{"formula": "Ir2CaBaO8", "sg": "C2", "xc": "r²SCAN", "remark": "doubtful: the cell and its end members may not have kept one structure", "mixing energy relative to BaIrO4 and CaIrO4 in the C2/c structure [meV per atom]": 23.89}